Calculated properties

(010)-oriented NiSi (Pnma axes, b shortest) with 3.5 iodine atoms per square nanometer adsorbed on its previously bare surface, reaction HI(g) → I(surface) + 1/2 H2(g), 1.13 nm² cell / r2SCAN+rVV10 (remark: not checked against measurements; a rebuilt layer, which a real surface needn't reach; the starting surface has a lower form) / mean ΔE_rxn from zero up to this coverage -1.68 eV
gaseous PtF⁻, singlet, anion of: platinum monofluoride / PBE0-D3(BJ)//ωB97X-D3(BJ) / S–T gap E_triplet − E_singlet (without ZPVE) 0.28 eV
surface reaction MoO(CH₃)Cl₃* + H* ⟶ MoOCl₃* + CH₄* on the Mo(321) slab / rev-vdW-DF2 (remark: this method puts whole depositions too far uphill) / reaction energy with each species adsorbed separately -0.19 eV
NH₂(a) → NH(a) + H(a) on the Si-terminated (101̄2) face of NbSi₂ / rev-vdW-DF2 (remark: this method missed its lab check; the surface itself rearranges) / activation barrier relative to the adsorbed reactant 1.29 eV
amorphous Si₃₆N₂₂C₂₈H₅₄ (SiCN:H, [H] = 39 at.%), reaction Si-CH3 + HCl → Si-Cl + CH4 of one molecule with one Si-CH3 bond, at one 1.87 Å bond picked as typical, with the attacked Si bonded to 1 H and 3 C, and the leaving C to 3 H and 1 Si at angles of 105°, 113° and 114° to the bond / transition-state theory on r2SCAN+rVV10 (remark: not checked against measurements; the glass is a bond-switching model; the highest of 2 saddles; a higher saddle may lie on the way; no tunnelling or back reaction) / log10 of the attempt frequency in s⁻¹ at 25 °C, including the zero-point energy factor 13.4 / intrinsic rate constant at 400 °C with the molecule in place at the bond (log10 of the value in s⁻¹) 1.3 / log10 of the reaction rate per bond in s⁻¹ at 400 °C, in equilibrium with the gas at 1 bar -1.6 / log10 of the attempt frequency in s⁻¹ at 400 °C, including the zero-point energy factor 13.3 / intrinsic rate constant at 900 °C with the molecule in place at the bond (log10 of the value in s⁻¹) 6.4 / log10 of the reaction rate per bond in s⁻¹ at 900 °C, in equilibrium with the gas at 1 bar 1.8
the asymmetric 49.1° tilt grain boundary about [111], (0 1 -1)/(-4 5 -1) in fcc Cu / LAK + Landauer transport (remark: the same calculation in r2SCAN missed its lab check; a form of nearly equal energy has another resistance) / area-specific resistance 0.204 fΩ m² / electron reflection coefficient R (mean), (0 1 1̄) side incidence 19.5 % / electron reflection coefficient R (mean), (4̄ 5 1̄) side incidence 18.9 % / specific Landauer conductance (per unit area) 0.9425 ×10¹⁵ S/m²
hydroxylated wurtzite ZnO(0001), with 5.6 bridging OH per nm², surface Zn atom (bonded to 3 O, and to N of the adsorbate; 0.7 Å below the adsorbate-free surface's top heavy atom) beside the adsorbed product of the step O-H* + Hf(NMe2)4 → O-Hf(NMe2)3* + HNMe2, coverage 0.92 per nm² / HSE06 ΔSCF on r2SCAN+rVV10 geometries (remark: its lab check passed, but had no case like this; the slab has an unscreened polarization field; the slab's own field lowers the top's lines by roughly 0.2 eV against the substrate's; the product may have lower forms) / Zn 2p3/2 chemical shift referenced to the substrate's own Zn 2p3/2 line 0.08 eV
non-crystalline InGaZnO₄, O atom (bonded to 3 In and 1 Zn at 2.05 to 2.21 Å), defect-free, quenched sample 5 / LAK on r2SCAN geometries (remark: such values missed their lab check; a learned potential made the glass) / ¹⁷O quadrupole coupling constant (C_Q) 1.76 MHz
interfacial Cl in the Rh(111)/Ta-TaN(0001) coincidence interface (Ta-terminated TaN, WC structure type), one solute atom per 1.00 nm², matched at 16:13 surface cells, rotated by 13.9°, TaN strained by 1.5% and 1.5% / RPBE (remark: the same calculation in r2SCAN missed its lab check; an idealized interface, with no sites tried inside the TaN; the conductor would break within itself first) / solute-induced change in the work of separation per solute atom in the Rice-Wang model, solute on the TaN side after fracture (negative = embrittling) -5.71 eV
the gas-phase ion-pair formation e⁻ + Sb(OMe)3 → Sb(OMe)2⁺ + OCH3⁻ + e⁻ / B2GP-PLYP-D3(BJ)//ωB97X-D3(BJ) (remark: not checked against measurements) / thermochemical onset at 0 K 8.65 eV
Hf(OiPr)4 adsorbed on bare Ru(0001), coverage 0.63 per nm², intact / r2SCAN+rVV10 / adsorption-induced deformation energy of the surface 0.31 eV / ΔE_def of the adsorbate 3.04 eV / interaction energy of the deformed adsorbate and surface -6.77 eV / dispersion component of the adsorption energy from the nonlocal correlation functional -1.69 eV
the reaction RuF2* → RuF* + F* on Al-terminated RuAl(100) / r2SCAN+rVV10//rev-vdW-DF2 (remark: the same calculation in rev-vdW-DF2 missed its lab check; the barrier may be too low, as DFT didn't follow the whole path; an earlier saddle may be higher) / activation barrier relative to the adsorbed reactant 0.26 eV
4H-SiC(0001), with one H on each top Si atom, reaction Si-H* + HfCl4 → Si-HfCl3* + HCl (ligand exchange on a hydrogen-ended surface), 0.98 nm² cell / rev-vdW-DF2//r2SCAN+rVV10 (remark: not checked against measurements; on the hexagonally stacked one of this polytype's two terraces) / E_ads of the unreacted molecule (negative = bound) -0.31 eV / reaction energy ΔE, separated reactants → separated products 2.11 eV / ΔE_rxn from the separated reactants to the adsorbed products, prior to desorption 1.92 eV / desorption energy of the gaseous product 0.19 eV
OH-terminated m-HfO₂(001) (7.6 bridging OH nm⁻²), Ta atom (in Cl4Ta; bonded to 4 Cl, and to 2 O of the surface) of the adsorbed product of the step O-H* + TaCl5 → O-TaCl4* + HCl, coverage 0.95 per nm² / r2SCAN on r2SCAN+rVV10 geometries (remark: the product may have lower forms) / ground-state partial charge on Ta from Bader analysis 2.67 e / Q_Bader of Ta (final state, incl. core-hole charge) 2.42 e / screening electrons gained by the adsorbate with the core hole (Bader count, which overstates charge transfer) 0.48
a single Cu adatom on β-Si3N4(0001) with 6.0 Si-H and 6.0 NH per nm², unreacted with the surface / HSE06+D3(BJ)//r2SCAN+rVV10 (remark: the same calculation in r2SCAN+rVV10 missed its lab check) / single-atom adsorption strength relative to the gas-phase atom (higher = more strongly bound) 0.60 eV
Br/Si(100), coverage 13.5 Br nm⁻², adsorbed on the clean p(2×2) buckled-dimer reconstruction, removal of one surface atom as SiBr3(g), 1.18 nm² cell / rev-vdW-DF2//r2SCAN+rVV10 (remark: not checked against measurements; a rebuilt layer, which a real surface needn't reach; an upper bound) / removal energy at the easiest site found, with any ligands taken from the surface 2.38 eV
ZrH₂F⁺ formation from gas-phase ZrH₂F₂ (e⁻ + ZrH₂F₂ → ZrH₂F⁺ + F + 2e⁻) / B2GP-PLYP-D3(BJ)//ωB97X-D3(BJ) (remark: not checked against measurements) / thermochemical onset at 0 K 14.46 eV
substitutional O on one Si site 4.5 Å below the Si-terminated CoSi₂(111) surface, O relaxes off the site / RPBE on rescaled rev-vdW-DF2 geometries (remark: the same calculation in rev-vdW-DF2 missed its lab check on pure metals; the thin clean slab is slightly more stable with its upper planes slid; in this small cell a structure with slid planes lies lower) / ΔE for host + H₂O(g) → host with O replacing one Si + H₂(g) + Si(s) 3.03 eV
Zr₂Cd intermetallic in I4/mmm, r2SCAN structure / DFT-HSE06 / Fermi velocity averaged over the Fermi surface 5.52 ×10⁵ m/s
a single Ti adatom on bare AlN(10-10), unreacted with the surface / rev-vdW-DF2 (remark: the same calculation in r2SCAN+rVV10 missed its lab check) / single-atom adsorption strength relative to the gas-phase atom (higher = more strongly bound) 4.04 eV
the aqueous cleavage of the Si-O bond of SiH-O at a corner of the cage Si4O6, whose other corners bear H (a cluster model of hydrogen silsesquioxane) by HF2⁻, 3 further explicit waters, etchant at 1 mol/L, associative path / r2SCAN-D4/SMD//B3LYP-D4 (remark: this method missed its lab check) / ΔGRC relative to isolated reactants (T = 25 °C) 26.7 kJ mol⁻¹ / ΔG(INT) vs. separated reactants (adduct, 25 °C) -1.8 kJ mol⁻¹ / ΔG(isolated reactants → transition state 2) for cleavage of the Si–O bond at 25 °C 3.8 kJ mol⁻¹ / G(product complex) − G(separated reactants) at 25 °C -80.4 kJ mol⁻¹
unmodified gold (111), ordered monolayer of the thiol C12H10S (R-SH → RS* + ½ H2, R = biphenyl-4-yl), 3.43 molecules per nm², 1 per cell / r2SCAN+rVV10 on rev-vdW-DF2 geometries (remark: not checked against measurements; without the herringbone reconstruction) / bare-substrate work function 5.28 eV
amorphous Al2O3 with 7.2 OH per nm², reaction [C2H3O2]* + AlMe2(OiPr) → Me* + [C2H3O2]AlMe(OiPr)* (AlMe2(OiPr) = isopropoxodimethylaluminium) at a full inhibitor layer of acetic acid (bound by AcOH + OH* → C2H3O2* + H2O; 5.4 per nm²), 1.11 nm² cell, gas at 10 Pa / transition-state theory on ωB97M-V//r2SCAN+rVV10 (remark: not checked against measurements; one patch of a glass that a learned potential made; the reference layer relaxed to a lower form; the slab has a lower form; with estimated vibrations) / decadic logarithm of the rate coefficient in s⁻¹ for reaction out of the adsorbed state at 250 °C -9.4
H-terminated Si(110) (except at the reaction site), reaction F* + H* → HF(g) (recombinative desorption) at two bonded surface atoms (Si-F and Ge-H), 1.25 nm² cell / r2SCAN+rVV10 / TS bond length of the new F-H bond 1.11 Å / saddle-point distance R(Ge···H) of the bond broken in the reaction 1.97 Å / saddle-point distance R(Si···F) of the bond broken in the reaction 1.91 Å / transition-state ν_imag (lower bound) 672 cm⁻¹